Within rev-vdW-DF2, Pd in place of one Co atom 0.1 Å below the Co/Si-terminated CoSi(100) surface (remark: this method missed its lab check on pure metals) is found to have a solute segregation energy (zero at the corresponding site 4.3 Å deep, negative where this site is more stable) of -1.30 eV. TiCpCl3 adsorbed on Si-terminated C54-TiSi2(111) precovered with 8.8 Si per nm² (1.36 nm² of surface per periodic cell) was studied in RPBE//rev-vdW-DF2 (remark: the same calculation in rev-vdW-DF2 missed its lab check on clean surfaces), where its energy of adsorption (negative = exothermic) equals 0.28 eV and its weakening of adsorption relative to the clean surface (positive if weaker) equals -0.08 eV. Within r2SCAN, the polar Pca2₁ phase of HfO2 with 6.25 cat.% Sc and compensating vacancies on 1.56% of O sites (ε = -3% (biaxial), (111) film, Hf30Sc2O63 SQS supercell, uniform P reversal along the tetragonal-mediated path) (remark: the same calculation in r2SCAN+rVV10 missed its lab check; real films switch at far lower fields) is found to have an intrinsic E_c from the steepest slope of the path (forward) of 10.3 MV/cm and an intrinsic coercive field for backward switching, from the steepest slope of the energy path of 12.3 MV/cm. Within harmonic transition-state theory on rev-vdW-DF2, HCOOH* → HCOO* + H* on Mo(110) already carrying 6.2 × 10¹⁴ O adatoms/cm² (1.12 nm² of surface per periodic cell) (remark: this method missed its lab check on clean surfaces' barriers; the barrier may be too high, as the path starts above the reactants' lowest state) is found to have a log10 of the forward rate constant in s⁻¹ at 200 °C of 9.2, a log10 of the forward rate constant in s⁻¹ at 300 °C of 10.1 and a log10 of the forward rate constant in s⁻¹ at 400 °C of 10.8. Within r2SCAN+rVV10, wurtzite GaN co-doped with Zn (16.7% of cation sites) and Hf (16.7% of cation sites) ((0001) layer under equibiaxial strain of 0%, one Ga32Zn8Hf8N48 special quasi-random cell, domain-wall-free polarity inversion through the h-BN-like layered structure) is found to have a mean distance moved by the anions relative to the cations of 1.236 angstrom and a path-averaged effective charge of an anion of -2.98 e. Within ωB97M-V//ωB97X-D3(BJ), the gas-phase ion-pair formation e⁻ + Zr(OMe)4(NCMe) → Zr(OMe)4⁻ + MeCN⁺ + e⁻ (NCMe: acetonitrile) (remark: not checked against measurements) is found to have a thermodynamic threshold (T = 0 K) of 12.69 eV. Within r2SCAN, an O atom (bonded to 3 In and 1 Ga; 3.96 Å from the defect) at an O vacancy holding two H (charge +2; as one H on metal and a hydroxyl; the missing O was bonded to 2 In and 1 Ga; nearest metals Ga at 1.7 Å, In at 2.3 Å, In at 2.9 Å, In at 3.3 Å and Zn at 3.4 Å) in amorphous In-Ga-Zn-O (In:Ga:Zn = 3:1:1) (remark: such values missed their lab check; a learned potential made the glass; includes a lasting rearrangement of the glass) is found to have a ¹⁷O quadrupolar coupling constant C_Q of -2.43 MHz and an asymmetry η_Q of the quadrupole coupling tensor of 0.53. Within RPBE//rev-vdW-DF2, SiH2I2 adsorbed on the CH3-precovered Si-terminated NbSi2(10-12) surface (7.8 CH3/nm²) (1.53 nm² of surface per periodic cell) (remark: the same calculation in rev-vdW-DF2 missed its lab check on clean surfaces; the surface itself rearranges; an adsorbed state may be short-lived; it may split as it lands; an adsorbate has partly split; may include a further rebuilding of the surface; it binds differently on the clean surface) is found to have a weakening of adsorption relative to the clean surface (positive if weaker) of 0.55 eV. Within RPBE//r2SCAN+rVV10, the removal of one surface atom as SiCl4(g) on β-phase Si3N4(0001) with 6.0 OH and 6.0 NH per nm² and 4.0 HCl per nm² adsorbed on it (simulation cell with a 1.50 nm² cross-section parallel to the surface) (remark: not checked against measurements; a rebuilt layer, which a real surface needn't reach; an upper bound; the starting surface has a lower form) is found to have an energy required for removal at the least strongly held site found, any ligands being taken from the surface of 2.91 eV. SiH3N(CH3)2* dissociation to N(CH3)2* and SiH3* on the Si-terminated TaSi2(10-12) surface at a precoverage of 7.9 Br nm⁻² (1.53 nm² of surface per periodic cell) was studied in r2SCAN+rVV10//rev-vdW-DF2 (remark: the same calculation in rev-vdW-DF2 missed its lab check on clean surfaces' barriers; the layer has a lower arrangement that the search missed; the saddle has no imaginary mode on a rigid slab; the surface itself rearranges; the layer rearranges into a higher form than its reference, and a lower one may exist; may include a further rebuilding of the surface; a lower path, on which other bonds change too, may exist), where its transition-state energy relative to the gas-phase reactant equals 3.25 eV. Within HSE06, Dy-site Ru in cubic Dy₂O₃ in Ia-3, #206 (on the 8a site with 6 O neighbours at a mean 2.28 Å) is found to have a d_min(Ru–O), q = -1 of 2.24 angstrom, an off-center distance of the Ru dopant, charge state -1 of 0.00 angstrom, a d_min(Ru–O), q = -3 of 2.16 angstrom and an off-center distance of the Ru dopant, charge state -3 of 1.11 angstrom. A Ga atom (with a share of the trapped electrons; neighbours O at 1.86, 1.88 and 2.03 Å; nearest metal Ga at 2.48 Å; 1.64 Å from the defect) at an O vacancy holding one H (charge -1; as H on metal; the missing O was bonded to 1 In, 2 Ga and 1 Zn; nearest metals Ga at 1.6 Å, Ga at 1.6 Å, Zn at 2.1 Å, In at 2.1 Å and In at 3.7 Å) in amorphous In-Ga-Zn oxide (In:Ga:Zn = 2:1:1) was studied in LAK ΔSCF on r2SCAN geometries (remark: not checked against measurements; a learned potential made the glass; it may ionize in a larger cell; metals trap two of the electrons, and in HSE06 such forms are almost never as stable as charge +1; without the cell's charged background, about 0.2 eV higher per unit of positive charge), where its ΔBE(Ga 2p) relative to the Ga mean in the defect-free film equals -0.33 eV. The point defect Si_Ge in hexagonal germanium oxide (charge 0, C2 symmetry, local vibrational mode: the 6th highest of 10, in a phonon gap) was studied in r2SCAN, where its KE(defect Si)/KE(mode) equals 0.34, its KE(O)/KE(mode) for O at 1.63 Å from defect Si (higher ratio of 2 such atoms) equals 0.22, its fractional contribution to the mode's kinetic energy from the smaller contributor of 2 oxygen atoms 1.63 Å from the defect's silicon equals 0.20, its fraction of the mode's kinetic energy on a nearby Ge atom (larger contribution of 2 such atoms) equals 0.07, its squared amplitude of the normalized mass-weighted eigenvector on a nearby Ge atom (smaller value of 2 such atoms) equals 0.07 and its angle between the c axis and the displacement of the defect Si atom equals 3 degrees. Within TASK on r2SCAN+rVV10 geometries, the short-circuited CoSi2/o-Hf0.5Zr0.5O2/CoSi2 heterostructure (polar Pca2_1 phase, Si-terminated electrodes, all layers (001)-oriented) (8 cation planes thick, ordered alloy, fluorite-type CoSi2 strained to fit the film, abrupt single-domain model, polarization counted from cubic fluorite, with 1/2 O removed and 1/2 N added for each outermost cation at its top interface, polarized away from the top interface) (remark: not checked against measurements; the electrode is strained by up to 5.1%) is found to have an out-of-plane electric field E_z inside the film (negative if antiparallel to P) of 0.0 MV/cm. Within HSE06-D3(BJ)//r2SCAN+rVV10, the reaction CH3(g) + H* → CH4(g) (abstraction by a radical) at a surface In atom on H-covered InN(0001) (H on three top atoms in four, 1.30 nm² cell) (remark: not checked against measurements; its electronic state is in doubt) is found to have a reaction energy after desorption of the gaseous product, relative to the separated reactants of -2.22 eV, an energy change from separated reactants to products still adsorbed on the surface of -2.57 eV and a ΔE_des of the gaseous product of 0.34 eV. The reaction ZnEt* → Zn* + Et* (further dissociation; following ZnEt2 → ZnEt* + Et*; the grafted Zn is bonded to three Al of the surface) on Al(111) clean surface (cell cross-section 1.10 nm² parallel to the surface) was studied in r2SCAN+rVV10, where its ΔZPE‡ equals -0.04 eV and its change in zero-point energy on reaction equals -0.02 eV. Within HSE06-D3(BJ) on r2SCAN+rVV10 geometries, an isolated H atom on unsupported graphene with a DV defect (remark: barely checked against measurements) is found to have a binding energy E_b at the lowest-energy site (with respect to the isolated atom, positive for binding) of 2.66 eV. The point defect B_i in ordered In0.25Al0.75P in P-43m (ordered alloy) was studied in HSE06 (remark: a lower state may be missing; a charge may not be stable; the host's gap may be too narrow; this method missed its lab check), where its E(+/0) - E_VBM equals 1.72 eV, its E_CBM - E(+/0) equals 0.68 eV, its E(0/−) - E_VBM equals 1.89 eV and its E_CBM - E(0/−) equals 0.51 eV. Within ωB97X-D3(BJ), the exit-channel complex of the gas-phase MoO2Cl2 + Ga(CH3)3 → MoO2(CH3)Cl + Ga(CH3)2Cl ligand exchange (calculated as a singlet) is found to have a Ga-Cl internuclear distance for the bond formed in going from reactants to products of 2.32 angstrom and a Mayer bond order of the new Ga–Cl bond made by the reaction of 0.55. Within r2SCAN, an O atom (bonded to 4 In; 3.95 Å from the defect) at an O vacancy holding one H (charge -1; as H on metal; the missing O was bonded to 2 In and 2 Zn; nearest metals Zn at 2.1 Å, Zn at 2.2 Å, In at 2.5 Å, In at 2.5 Å and In at 3.2 Å) in amorphous ternary oxide containing indium and zinc in a mole ratio of 2 to 1 (remark: not checked against measurements; a learned potential made the glass; the structure isn't a minimum in HSE06; it may ionize in a larger cell; metals trap two of the electrons, and in HSE06 such forms are almost never as stable as charge +1; includes a lasting rearrangement of the glass; without the cell's charged background, about 0.2 eV higher per unit of positive charge; with the core hole its sign may differ) is found to have an O 1s binding energy shift without final-state effects, relative to the O average in the defect-free film of -0.27 eV and an O 1s binding energy shift in the initial-state approximation, relative to the same atom without the defect of -0.03 eV. Sn–N bond scission in SnF3-NHSn(OH)3 (oxidized Sn nitride surface cluster) by aqueous H2O2 with retention of the O–O bond (microsolvated by 3 extra waters, 1 mol/L etchant, metal binds the entering ligand first) was studied in ωB97M-V/SMD//B3LYP-D4 (remark: this method missed its lab check; includes the metal's uptake of water; the metal may hold too few waters; forms with a further bridge, which can be much lower, were left out), where its ΔE_elec of the product complex vs. separated reactants equals -257.3 kJ mol⁻¹. Rh(CH2CHCH2)(CO)2* dissociation to Rh(CH2CHCH2)(CO)* and CO* on Al–Rh-terminated RhAl(110) with an adlayer of 15.8 Al atoms nm⁻² (1.01 nm² of surface per periodic cell) was studied in harmonic transition-state theory on r2SCAN+rVV10//rev-vdW-DF2 (remark: the same calculation in rev-vdW-DF2 missed its lab check on clean surfaces' barriers; the surface itself rearranges; may be too fast, as any rise to the separated fragments isn't counted), where its log10 of the forward rate constant in s⁻¹ at 200 °C equals 7.2, its log10 of the forward rate constant in s⁻¹ at 300 °C equals 8.1, its log10 of the forward rate constant in s⁻¹ at 400 °C equals 8.7 and its log10 of the reaction probability per incident gas molecule at 300 °C equals 0.0. scission of the Si-O bond of Si(CH2CH2CF3)(CH3)2-OSiH3 by water with the help of H3PO4 in aqueous medium, with Si(CH2CH2CF3)(CH3)2-OSiH3 a cluster model of a silylated oxide or low-k film (microsolvated by 3 additional H2O, c(etchant) = 1 mol/L, direct path without an adduct) was studied in PBE0-D3(BJ)/SMD//B3LYP-D4 (remark: this method missed its lab check; the change with temperature is unreliable), where its per-bond log10 TST rate (rate in s⁻¹) for 1 M etchant at T = 80 °C equals -4.6 and its per-bond log10 TST rate (rate in s⁻¹) for 1 M etchant at T = 160 °C equals -3.4. the protolytic equilibrium [TaO(C2H4NO2)2(OH)(H2O)] ⇌ [TaO(C2H4NO2)2(OH)2]⁻ + H⁺ in aqueous medium (ligand, in any protonation state: glycinate) was studied in r2SCAN-D4/SMD//B3LYP-D4 with no outer waters and a literature proton hydration energy (remark: the same calculation in ωB97M-V/SMD missed its lab check; the method's mean absolute error on like measurements is 4.0 log units), where its acid dissociation exponent at 25 °C equals 8.5.